First-principles data

A Zn atom (in C2H5Zn; bonded to C, and to 3 Ir of the surface) of reacted ZnEt2 (split into C2H5Zn (on Ir) and C2H5 (on Ir)) on bare (111)-oriented iridium surface (adsorption density 0.98 nm⁻²) was studied in PBEsol ΔSCF on r2SCAN+rVV10 geometries (remark: not checked against measurements; other products may be lower), where its core-level Zn 2p3/2 binding-energy shift (relative to Zn bonded to 2 C in gaseous ZnEt2, after adding the adsorbate-free surface's work function) equals -1.95 eV.

polar orthorhombic (Pca21) ZrO₂ with Y on 6.25% of the cation sites and Nb on 6.25% of the cation sites (biaxially strained (-2%) (001) film, single Zr₂₈Y₂Nb₂O₆₄ SQS, coherent polarization reversal, O-crossing path through Pbcm (cation planes traversed)) was studied in DFT-LDA (remark: the same calculation in r2SCAN+rVV10 missed its lab check; real films switch at far lower fields), where its E_c,int from the path's maximum slope, forward direction equals 16.4 MV/cm and its intrinsic coercive field from the maximum slope of the switching path, backward equals 16.5 MV/cm.

the gas-phase reaction Rh(allyl)(CO)3 → Rh(CO)3 + allyl was studied in a collision-limit estimate on CCSD(T)//PBE0-D3(BJ) (remark: not checked against measurements; the program warned about an electronic state), where its log10 of an upper bound on the high-pressure rate constant in s⁻¹ at 200 °C equals -7.4, its log10 of an upper bound on the high-pressure rate constant in s⁻¹ at 300 °C equals -2.6 and its log10 of an upper bound on the high-pressure rate constant in s⁻¹ at 400 °C equals 0.8.

Within transition-state theory on r2SCAN+rVV10 (no better than guessing on published processes), the initial uptake of bis(ethylcyclopentadienyl)ruthenium after the inhibitor (dimethylamino)trimethylsilane (100 Pa; a full layer wherever it stays) on TiN(111), with a full layer of NH in the places of the next N versus methylated amorphous SiO2 (a model of SiOCH), with 2.8 Si-CH3 and 1.4 OH per nm² (precursor pressure of 10 Pa) (remark: this method missed its lab check on sticking probabilities; first steps on ideal surfaces, not a film's selectivity; one patch of a glass that a learned potential made; the slab may have a lower form; this approach missed its lab check on selectivity; uptake on NH-covered TiN may be too low) is found to have a log10 of the uptake rate on NH-covered TiN over that on SiOCH (150 °C) of -0.6, a log10 of the uptake rate on NH-covered TiN over that on SiOCH (250 °C) of -1.3 and a log10 of the uptake rate on NH-covered TiN over that on SiOCH (350 °C) of -1.5.